First-principles data

cubic BaSrGe (space group F-43m)
functional: PET-MAD-S 1.6+D3(BJ) (machine-learned potential)
formation energy per atom: -0.66 eV/atom

monoclinic HgV2O6 (space group C2/m)
functional: LDA+U
calculated band gap: 2.65 eV

hexagonal SrMgAl4 (space group P6/mmm)
functional: r2SCAN+SOC
formation energy per atom: -0.16 eV/atom

GaAl4P5 (space group I-4), +1% biaxial strain in the (110) plane
functional: DFT-PBEsol
E_strained − E_unstrained: 1.935 meV/atom
average in-plane stress (tensile positive): 1.507 GPa

tetragonal Sc2ZnIn (space group P4/mmm), +4.5% [100]/[001] shear strain
functional: DFT-HSE06
calculated band gap: 0.00 eV

FrBaF3 (space group R3c)
functional: DFT-PBEsol
minimum optical phonon frequency ω_min at the Γ point (imaginary modes negative): 35.74 1/cm

Cu2HgTiSSe3 (space group Cm), +1.5% shear strain between [001] and [010]
functional: DFT-HSE06
calculated direct gap Eg,dir: 1.241 eV

tetragonal Ba2SH2 (space group I4/mmm)
functional: N12
formation energy per atom: -0.93 eV/atom

monoclinic CaOF (space group C2/m)
functional: revTPSS
remark: doubtful: it includes the strain energy of another functional's geometry
formation energy per atom: -2.98 eV/atom

SrAg2Se2 (space group I4/mmm)
functional: N12
remark: doubtful
mean high-frequency relative permittivity: 10.83
mean long-wavelength refractive index: 3.291

tetragonal HfV4Mo3 (space group P4/mmm)
functional: SCAN
volume: 14.9 Å^3/atom

orthorhombic YLaSi2 (space group Amm2)
functional: WC
mean density of states in a window of roughly ±0.2 eV centred on EF: 0.751 states/eV per atom
average vF: 2.965 10⁵ m/s

Sc2InGaS6 (space group Pm)
functional: rVV10
harmonic mean of the directional hole effective masses: 0.649 mₑ
G_Hill: 15.90 GPa
Young's modulus (Voigt–Reuss–Hill average): 40.33 GPa
highest Gamma-point phonon wavenumber of the calculated cell: 371.2 1/cm
enthalpy of mixing ΔH_mix from the P21/m end members ScInS3 and ScGaS3: 7.877 meV/atom
ν (Hill average): 0.269

monoclinic BeCu2BrCl3 (space group Cm), (010)-plane biaxial strain: -0.8%
functional: GLLB-SC
calculated direct gap Eg,dir: 4.516 eV

cubic CuPtSb (space group F-43m)
functional: DFT (LDA)
formation energy per atom: -0.20 eV/atom

monoclinic TlGaCl2F4 (space group C2/m)
functional: DFT-r2SCAN
remark: without LO-TO splitting
ω_max(Γ): 517 1/cm

Cd5S4Se (space group Cm)
functional: PET-OMat-S (machine-learned potential)
volume: 26.9 Å^3/atom

rhombohedral BiSb3S2Te4 (space group R3m)
functional: r2SCAN+D3(BJ)
effective mass of electrons: 0.16 mₑ

orthorhombic CuNCO (space group Cmcm)
functional: r2SCAN+D3(BJ)
harmonic mean of the directional hole effective masses: 1.129 mₑ

trigonal Hf4Al2CF (space group P-3m1)
functional: DFT-r2SCAN
mass per unit volume: 9.983 g/cm³
mean nearest-neighbour distance: 2.508 Å
length of lattice vector a: 3.169 Å
cell length c: 15.28 Å

tetragonal Ti2V2NiZn (space group I-4m2)
functional: DFT-PBEsol
volume: 13.8 Å^3/atom

tetragonal CdSnSe2 (space group P4/mmm), fixed CdHgSe2 cell
functional: PET-OMat-S (machine-learned potential)
remark: without LO-TO splitting
ω_max(Γ): 132 1/cm

monoclinic CaCdAl8O14 (space group C2), under uniaxial strain of -0.75% in the [010] direction
functional: DFT-r2SCAN
remark: without LO-TO splitting
ω_max(Γ): 939 1/cm

cubic MgPd2Sb (space group Fm-3m)
functional: r2SCAN-L
formation energy per atom: -0.53 eV/atom

rhombohedral MgTe (space group R3m), (0001)-plane biaxial strain: +0.5%
functional: DFT-r2SCAN
E_strained − E_unstrained: 0.354 meV/atom
average in-plane stress (tensile positive): 0.333 GPa

rhombohedral CsOsF6 (space group R-3m)
functional: DFT-PBEsol
G_Hill: 5.53 GPa
Young's modulus (Voigt–Reuss–Hill average): 14.50 GPa
C11: 24.25 GPa
C12: 9.87 GPa
C13: 5.58 GPa
C33: 24.68 GPa

SrYIr4 (space group F-43m)
functional: DFT-PBEsol
formation energy per atom: -0.49 eV/atom

orthorhombic Y2AlSi2 (space group Immm), (001)-plane biaxial strain: +0.5%
functional: HISS
calculated band gap: 0.00 eV

CdZn4O5 (space group I-4m2)
functional: DFT-r2SCAN
formation energy per atom: -1.52 eV/atom

orthorhombic ordered Ga0.4Al0.6P (space group Imm2)
functional: DD-r2SCANH
calculated direct gap Eg,dir: 2.472 eV

hexagonal Nb4B2SnO (space group P-6m2)
functional: DFT-HSE06
volume: 14.0 Å^3/atom

tetragonal Au3Zn (space group P4/mmm)
functional: PET-OMAD-S (machine-learned potential)
compression modulus: 150 GPa